| Formula | Space group | Case | Theory | Theoretical min. direct gap [eV] |
|---|---|---|---|---|
| K4NiPdSe4 | C2/m, No. 12 | - | evGW0@PBEsol | 1.569 |
| Ca5O15Sb3Ta | P3m1, No. 156 | - | HSE06 | 3.198 |
| BiCd2O6Sb | R-3, No. 148 | - | WC | 1.908 |
| Cs2PdF3Br | Amm2 | -2.25% biaxial strain in the (001) plane, other dimensions held | TASK | 2.279 |